DFT results

With r²SCAN+U, we obtain for Be4 Cu1 O5 in Ama2 a volume of 7.5 A^3/atom.
Calculations on titanium arsenide in Fm-3m with r²SCAN+rVV10 yield a volume of 17.2 A^3/atom.
Calculations on N5 Nb2 Sr1 Ti1 in Cmcm with DFT-r2SCAN yield a volume of 11.9 A^3/atom.
Calculations on Ga2 Ir1 Zn1 in P4_2/mnm with DFT-r2SCAN yield a volume of 17.6 A^3/atom.
Calculations on Al5 Au3 Li1 in Imm2 with DFT-r2SCAN yield a volume of 18.1 A^3/atom.
Calculations on La3Mn2N6 in I4/mmm with DFT-PBEsol yield a volume of 13.0 A^3/atom.
Calculations on Au1 Cu2 Sn1 in Pmmn with DFT-PBEsol yield a volume of 15.4 A^3/atom.
With r²SCAN+U, we obtain for Mo1 Ni2 O5 in P1 a volume of 10.7 A^3/atom.
Calculations on O3 Sc1 Si1 in C2/c with DFT-r2SCAN yield a volume of 11.7 A^3/atom.
Calculations on Au2IrWSe6 in P21 with r²SCAN+rVV10 yield a volume of 23.0 A^3/atom.
Calculations on Co7 Ge1 in Im-3m with DFT-r2SCAN yield a volume of 11.3 A^3/atom.
Calculations on silicon monoselenide in P-1 with r²SCAN+rVV10 yield a volume of 24.8 A^3/atom.